{"compound": "CoCu2Al", "space_group": "C2/m", "system": "(010) surface, 4.0 Å film", "method": "r2SCAN+rVV10", "spin polarisation near the Fermi level [%]": -2.96, "largest spin moment on one atom [μB]": 1.767}
{"compound": "GeI2", "space_group": "P-3m1", "system": "sheet, 2 layers", "method": "HSE12s", "ionization energy [eV]": 6.32}
{"compound": "Co1 Ru2", "space_group": "P-3m1", "system": "(0001) slab, slab thickness = 6.3 Å", "method": "DFT (LDA)", "density of states within about 0.2 eV of the Fermi level [states/eV per atom]": 1.180, "spin polarisation near the Fermi level [%]": -12.10, "largest spin moment on one atom [μB]": 0.636}
{"compound": "Ta5W4Ru", "space_group": "P4/mmm", "method": "hybrid DFT (HSE06)", "density of states within about 0.2 eV of the Fermi level [states/eV per atom]": 0.434}